First-principles data

| compound | space group | case | functional | binding energy of an extra cobalt atom to the host lattice [eV] | V(host + one Co atom) − V(host) [Å3] | change in total magnetic moment of the cell on adding one Co atom [Bohr magnetons] |
|---|---|---|---|---|---|---|
| monoclinic HfZr5N5 | C2/m | interstitial Co atom | r2SCAN meta-GGA | -1.89 | 9.9 | 0.00 |
| G-La2Si2O7 | P21/c | interstitial Co atom | r2SCAN meta-GGA | -4.02 | 5.1 | 1 |